Computed values

wurtzite aluminum nitride (P6₃mc, #186), complex formed by substitutional Y on the Al site and a vacancy on the N sublattice (Y_Al–V_N), charge -2, spin 1/2, about Cs symmetry, nucleus: N with 4 Al at 1.88 to 1.90 Å, 6.43 Å from the atom with the most spin, mean of 2 alike / HSE06 / isotropic part of the nitrogen-14 hyperfine tensor: 1.89 MHz / nitrogen-14 anisotropic hyperfine parameter (A∥ − a)/2: 0.17 MHz / ¹⁴N quadrupole coupling constant e²qQ/h: -0.14 MHz / nuclear quadrupole coupling asymmetry η: 0.28 / spin density integrated over the atom's Voronoi cell: 0.004 electrons / l = 0 projected spin population in the atom's PAW sphere: 0.001 electrons
boron in place of an ruthenium atom in amorphous Ru₅₀Zr₅₀, mean over sites / PBEsol on r²SCAN geometries (remark: not checked against measurements; a learned potential made the glass; only 1 site gave a value; sites were chosen for an easy hop of the host's atom) / vacancy binding energy, E_b, with a neighbouring Ru vacancy (positive if attractive): -0.38 eV
amorphous Si₂N₂O surface bearing 1.7 NH₂, 3.4 OH and 3.4 NH nm⁻², surface Si atom (bonded to O and 2 N, and to O of the adsorbate; 1.9 Å below the adsorbate-free surface's top heavy atom) beside adsorbed atomic O, coverage 0.85 per nm² / r²SCAN ΔSCF on r²SCAN+rVV10 geometries (remark: its lab check passed, but had no case like this; one small patch, and a learned potential made the glass; the surface is metastable, as it has a lower form; a bond of the surface opens) / binding energy E_b of the silicon 2p3/2 level with respect to the vacuum level of the surface without adsorbates (calibrated to one measured line): 106.93 eV / Si 2p3/2 CLS relative to the substrate component: 0.27 eV / Si 2p3/2 initial-state shift vs. the substrate line: 0.02 eV / final-state contribution to the Si 2p3/2 core-level shift relative to the substrate peak: 0.25 eV
aqueous peroxyacetic-acid/HF oxidation of the Si-Ge bond in SiH(GeH₃)₂-GeH₃ (a SiGe cluster model), 3 further explicit waters, etchant at 1 mol/L, its parts already together, one-step oxidation / ωB97M-V/SMD//B3LYP-D4 (remark: this method missed its lab check) / ΔG(separated reactants → reactant complex) at 25 °C: 17.9 kJ/mol / ΔG‡ relative to separated reactants for Si-O bond formation, Ge-O bond formation, Si-Ge bond breaking, O-O bond breaking and 2 H transfers, 25 °C: 121.5 kJ/mol / ΔG_PC relative to isolated reactants (T = 25 °C): -396.1 kJ/mol
a-InZnO (In:Zn = 1:5), In atom (bonded to 4 O; to 5 O without the defect; 2.40 Å from the defect) at an O vacancy holding one H (charge +1; as H on metal; the missing O was bonded to 2 In and 2 Zn; nearest metals Zn at 1.9 Å, In at 2.2 Å, In at 2.4 Å, Zn at 2.7 Å and Zn at 3.6 Å) / HSE06 on r²SCAN geometries (remark: such values missed their lab check, which had only other elements; a learned potential made the glass) / C_Q (e²qQ/h) of ¹¹⁵In: -269 MHz
SiH3SiHSiH3 adsorbed on Si-terminated C54-TiSi2(111) precovered with 3.9 (Cp) per nm², 1.82 nm² cell / rev-vdW-DF2 (remark: this method missed its lab check on clean surfaces; the layer rearranges into a higher form than its reference, and a lower one may exist; the layer has a lower arrangement that the search missed) / ΔE_f [SiH₄(g)/H₂(g) reference]: 0.69 eV
O-doped AlSb (F-43m, 5.4×10²⁰ cm⁻³, 3.12% of Sb sites substituted), periodic array of neutral dopants, at the undoped r2SCAN+rVV10 lattice, site symmetry 3m, no spin-orbit coupling / r²SCAN (remark: not checked against measurements) / doping-induced valence band edge shift (aligned at the host cores): -0.027 eV / Bloch character retained by the valence band edge: 73 % / O character at the top of the valence band: 0.7 % / valence band edge spin splitting (minority minus majority): -0.012 eV / energy shift of the bottom of the conduction band on doping, with the cores of the host atoms lined up: 0.015 eV / spectral weight retained by the conduction band edge: 79 %
zincblende gallium phosphide (F-43m, #216), substitutional Sn on the P site (Sn_P), charge +1, spin 1, about C3v symmetry, nucleus: Sn with 4 Ga at 2.53 to 2.65 Å, part of the defect and with the most spin / DD-PBE0 on HSE06 geometries (remark: the ground state is unsure; the isotropic part lacks core polarization) / a_iso(¹¹⁹Sn): 228 MHz / A_dip(¹¹⁹Sn) (A∥ = A_iso + 2A_dip): 145 MHz
gaseous GeH(OH), name: hydrido(hydroxo)germanium / binary-encounter-Bethe (BEB) theory on G0W0 levels//ωB97X-D3(BJ) (remark: not checked against measurements) / total electron ionization cross section at 70 eV: 6.11 Å² / total electron ionization cross section at 100 eV: 5.85 Å² / total electron ionization cross section at 200 eV: 4.57 Å² / total electron ionization cross section at 500 eV: 2.65 Å² / total electron ionization cross section at 1000 eV: 1.60 Å²
MgO (magnesium oxide) (Fm-3m, #225), complex formed by substitutional Li on the Mg site and substitutional Li on the Mg site (Li_Mg–Li_Mg), charge 0, spin 1, about D2h symmetry, nucleus: O with 5 Mg at 2.07 to 2.10 Å and 1 Li at 2.12 Å, 3.04 Å from the atom with the most spin, mean of 4 alike / r²SCAN on HSE06 geometries (remark: HSE06, which gave the structure, may spread the hole too far; in a test radical the isotropic part was over 25% off the all-electron value) / isotropic ¹⁷O hyperfine constant A_iso: -5.10 MHz / ¹⁷O dipolar hyperfine coupling T (A∥ = a_iso + 2T): -4.98 MHz
Rh(cycloocta-1,5-diene)(C5H5)_ads → Rh(cyclo[CH₂CH₂CHCHCH₂CHCHCH])(C5H5)_ads + H_ads on the (100) facet of rhodium, cod: 1,5-cyclooctadiene / rev-vdW-DF2 (remark: this method puts whole depositions too far uphill; an adsorbate's ring lies on the surface, and has nearly left its metal) / Δ_rE for separately adsorbed species: -1.74 eV
amorphous multicomponent oxide with In, Ga and Zn cations in a mole ratio of 1:1:4, O atom (bonded to 4 Zn; 3.45 Å from the defect) at an O vacancy (charge 0; the missing O was bonded to 1 Ga and 2 Zn; nearest metals Ga at 1.5 Å, Zn at 1.7 Å, Zn at 2.2 Å, Zn at 3.1 Å and Zn at 3.2 Å) / r²SCAN (remark: such values missed their lab check; a learned potential made the glass; the sign means little, as η is near 1) / ¹⁷O QCC (C_Q): -1.33 MHz / asymmetry parameter of the nuclear quadrupole interaction: 0.93